LDA gives the (10-10) surface of hexagonal Ag₅Se (silver selenide) (P-62m, no. 189) (film 13.1 angstroms in thickness) (remark: doubtful) an average DOS within approximately ±0.2 eV of the Fermi level of 0.316 states/eV per atom.
HSE06 predicts that the (10-11) surface of hexagonal Ca₃Sn intermetallic (P6₃/mmc, no. 194) (film 8.2 angstroms in thickness) has an average DOS within approximately ±0.2 eV of the Fermi level of 0.654 states/eV per atom.
SCAN+rVV10 predicts that the (001) surface of orthorhombic Ta₂WGe₆ (tantalum tungsten germanide) (C222, no. 21) (film 6.7 angstroms in thickness) has an average DOS within approximately ±0.2 eV of the Fermi level of 0.754 states/eV per atom.
PBEsol gives orthorhombic NbMoPt₄ intermetallic (Pmmm, no. 47) an average DOS within approximately ±0.2 eV of the Fermi level of 0.583 states/eV per atom.
r²SCAN gives the (10-11) surface of In6Sn7 (R-3m) (10.9 Å film) an average DOS within approximately ±0.2 eV of the Fermi level of 0.489 states/eV per atom.
PBEsol predicts that monoclinic Y₂Ni₂Cu₃ intermetallic (C2/m, no. 12) has an average DOS within approximately ±0.2 eV of the Fermi level of 0.574 states/eV per atom, an arithmetic mean of the Voigt and Reuss shear moduli of 37.41 GPa, an E_VRH of 100.7 GPa, a ν_VRH of 0.346, a longitudinal sound speed in the polycrystalline material of 4.657 km s⁻¹ and an aggregate shear-wave velocity V_S of 2.257 km s⁻¹.
HSE06 gives the (110) surface of cubic PtCuAl intermetallic (F-43m, no. 216) (film 6.1 angstroms in thickness) an average DOS within approximately ±0.2 eV of the Fermi level of 0.251 states/eV per atom.
In the lab, Mn3Si (D0_3, Fm-3m) shows an ordered moment of 0.19 μB (for Mn, 4.2 K, B/D sites). HISS predicts that orthorhombic Mn₃Si (manganese silicide) (Pmmn, no. 59) has an average DOS within approximately ±0.2 eV of the Fermi level of 0.231 states/eV per atom, a spin polarization ratio near the Fermi energy of 31.49 % and a maximum spin magnetic moment on a single atom of 3.622 Bohr magnetons.
r²SCAN predicts that the B2 FeSi (110) surface (film 13.5 angstroms in thickness) has an average DOS within approximately ±0.2 eV of the Fermi level of 0.281 states/eV per atom.
PBEsol predicts that a slab cut parallel to the (110) plane of RhNiAl₂ intermetallic (approximately 12 Å thick, with Ga on the outermost Al sites) has an average DOS within approximately ±0.2 eV of the Fermi level of 0.525 states/eV per atom.
HSEsol gives the (010) surface of V3Se4 (C2/m) (8.3 Å film) (remark: not the ground state) an average DOS within approximately ±0.2 eV of the Fermi level of 0.100 states/eV per atom, a spin polarization ratio near the Fermi energy of -14.76 % and a maximum spin magnetic moment on a single atom of 2.282 Bohr magnetons.
BLYP predicts that a slab cut parallel to the (100) plane of BaPdGe₃ (barium palladium germanide) (approximately 9 Å thick, with Pt on the outermost Pd sites) (remark: doubtful) has an average DOS within approximately ±0.2 eV of the Fermi level of 0.415 states/eV per atom.